According to PET-OMat-S (machine-learned potential), MnFeCo3Ni2Pd (space group C2/m) has a vt (polycrystal) of 2.943 km s⁻¹ and a θD from the mean sound velocity of 429.9 K. At the PBEsol level, Co3Ni5 (space group I-4m2) (on the lattice of Rh3Ni5) shows a vt (polycrystal) of 3.071 km s⁻¹ and a θD from the mean sound velocity of 447.1 K. According to PBEsol, Na2BrI (space group R-3m) has a vt (polycrystal) of 1.718 km s⁻¹ and a θD from the mean sound velocity of 184.8 K. At the PBEsol level, Pb3S2Br2 (space group C2/m) shows a vt (polycrystal) of 1.042 km s⁻¹ and a θD from the mean sound velocity of 109.8 K. According to MACE-MPA-0 (machine-learned potential), Cr2VNb2N5 (space group P-1) (P-1 ordering) has a vt (polycrystal) of 3.505 km s⁻¹ and a θD from the mean sound velocity of 551.3 K. At the PBEsol level, Na2VS2F (space group C2/m) shows a vt (polycrystal) of 3.284 km s⁻¹ and a θD from the mean sound velocity of 434.1 K. At the r2SCAN level, V2Fe2PtNi3 (space group I4mm) (same cell size and shape as Mn2Fe2PtNi3) (remark: doubtful: it relaxed to a cell whose proportions differ from the given one's by over 8%) shows a vt (polycrystal) of 2.616 km s⁻¹ and a θD from the mean sound velocity of 375.7 K. At the PBEsol level, GaAl4BP6 (space group P3m1) shows a vt (polycrystal) of 4.250 km s⁻¹ and a θD from the mean sound velocity of 528.4 K. According to PBEsol, Mg3NiO4 (space group Cmmm) has a vt (polycrystal) of 5.149 km s⁻¹ and a θD from the mean sound velocity of 809.5 K. According to EAM (force field), TiTa2Mo (space group Pm-3m) has a vt (polycrystal) of 2.329 km s⁻¹ and a θD from the mean sound velocity of 300.9 K. According to r2SCAN, YScTl2Te4 (space group P2/m) has a vt (polycrystal) of 1.806 km s⁻¹ and a θD from the mean sound velocity of 185.2 K. According to PET-OMat-S (machine-learned potential), Ag2CdSnSe4 (space group Ama2) has a vt (polycrystal) of 1.315 km s⁻¹ and a θD from the mean sound velocity of 143.5 K.